Computed values

Crystal & Space group & Functional & Calculated electronic band gap [eV] & lab value \\
\hline
chalcopyrite CuGaTe2 & I-42d & HSE06 & 1.37 & band gap 1.23 eV (chalcopyrite) \\